DFT results

1. Ba3 O21 Ta2 Ti6 (P6<sub>3</sub>/mcm): DFT (r2SCAN) calculated band-gap energy 0.0 eV
2. Nb1 O4 Zr1 (I4<sub>1</sub>md): DFT (r2SCAN) calculated band-gap energy 0.0 eV